Computed values

## Pb2Sn2SeS2Te [Cm]
r²SCAN+rVV10 results
enthalpy of mixing ΔH$_{mix}$ from the Cm end members Pb$_2$Sn$_2$S$_3$Te and Pb$_2$Sn$_2$Se$_3$Te: -0.971 meV atom⁻¹